SrCu2As2 (P-3m1) by r²SCAN => a 4.055 Å, c lattice constant 7.242 Å, ρ 5.870 g/cm³, mean nearest-neighbour (NN) spacing 2.536 Å
TaNb2N3 (P-6m2, hexagonal) by DFT-LDA => mean density of states in a window of roughly ±0.2 eV centred on E_F 0.107 states/eV per atom
Na2GeO3 (Cmc21, orthorhombic), +1.5% biaxial strain in the (001) plane by r²SCAN => maximum first-shell bond length around germanium 1.826 Å, (001) out-of-plane strain -0.995 %
Sn2GeSi3N8 (C2), +0.8% biaxial strain in the (001) plane by GGA-PBE => a 9.800 Å, b-axis lattice constant 6.979 Å, c lattice constant 6.835 Å, ρ 5.047 g/cm³, mean nearest-neighbour (NN) spacing 1.809 Å, minimum distance from N to its nearest neighbors 1.745 Å
ZrSnSe4 (I-4, tetragonal), +1.5% biaxial strain in the (110) plane by GGA-PBEsol => c lattice constant 11.08 Å, ρ 4.749 g/cm³, mean nearest-neighbour (NN) spacing 2.539 Å, minimum distance from Sn to its nearest neighbors 2.553 Å, maximum first-shell bond length around tin 2.556 Å, (110) out-of-plane strain -1.259 %
Al2InGaO6 (P-6m2) by MACE-MPA-0+D3(BJ) (machine-learned potential) => ΔH_f -2.21 eV/atom
HfSnSe4, sheet by GGA-PBEsol => vacuum work function 5.76 eV
ψ-Au3In2, +0.5% uniaxial strain along [11-20] by GGA-PBE => atomic volume 22.0 Å³ per atom
Ba2MnFeO6 (P4/mmm, tetragonal), +3% biaxial strain in the (001) plane by DFT-LDA => magnetic moment 0.66 μB/atom
hexagonal GaN, +1.2% biaxial strain in the (0001) plane by Stillinger-Weber (force field) => strain energy per atom 4.193 meV atom⁻¹, mean biaxial stress (tension positive) 4.826 GPa
TiNbN2 (P-6m2), +2% uniaxial strain along [0001] by r²SCAN => mean density of states in a window of roughly ±0.2 eV centred on E_F 0.435 states/eV per atom, ⟨v_F⟩ 3.657 10⁵ m/s
PtCoO2 delafossite by GGA-PBEsol (remark: doubtful: two programs disagree under PBEsol) => ⟨v_F⟩ 5.745 10⁵ m/s
Cd3Be3SSe5 (P3m1) by SevenNet-l3i5+D3(BJ) (machine-learned potential) => ΔH_f -0.59 eV/atom
In2GaP3 (P3m1), +3.6% shear strain between [1-100] and [11-20] by GFN1-xTB (tight binding) => strain energy per atom 3.168 meV atom⁻¹, shear stress τ 1.135 GPa
CsAuBr2Cl (Cm, monoclinic), +2% biaxial strain in the (100) plane by GGA-PBEsol => hole conductivity effective mass (directional harmonic mean) 0.146 m₀, strain energy per atom 1.931 meV atom⁻¹, mean biaxial stress (tension positive) 0.509 GPa
α-quartz-type CO2, at 5 GPa by GGA-PBE => electron effective mass 1.12 m₀
SnF2 (P41212, tetragonal), -1% biaxial strain in the (110) plane by GGA-PBE => strain energy per atom 0.345 meV atom⁻¹, mean biaxial stress (tension positive) -0.283 GPa
TiCrAlC (P-6m2), P3m1 order with 0% unlike pairs by MACE-MPA-0 (machine-learned potential) => ΔH_f -0.46 eV/atom
Y6CoBr10 (P-1) by PET-OMat-S (machine-learned potential) => atomic volume 32.9 Å³ per atom
MnFeNi2P2 (Pmn21, orthorhombic), +2% biaxial strain in the (001) plane, other dimensions held by GGA-PBEsol => mean nearest-neighbour (NN) spacing 2.197 Å, minimum distance from Mn to its nearest neighbors 2.257 Å, maximum first-shell bond length around manganese 2.393 Å
TaZrS4 (P2/m, monoclinic) by PET-OMat-S (machine-learned potential) (remark: doubtful: it includes the strain energy of another functional's geometry) => ΔH_f -1.27 eV/atom
CaGa5 (F-43m), at 0.5 GPa by GGA-PBE => a 7.889 Å, ρ 5.258 g/cm³, mean nearest-neighbour (NN) spacing 2.940 Å, minimum distance from Ca to its nearest neighbors 3.272 Å, maximum first-shell bond length around calcium 3.416 Å, volumetric strain -1.051 %
Ir5CoSi2Ge (Pm) by GGA-PBE => mean density of states in a window of roughly ±0.2 eV centred on E_F 0.764 states/eV per atom, near-E_F spin polarization 1.07 %, largest local magnetic moment (spin contribution) 0.908 μ_B
Ge3BrI5 (P3m1, trigonal) by optB88-vdW => ΔH_f -0.76 eV/atom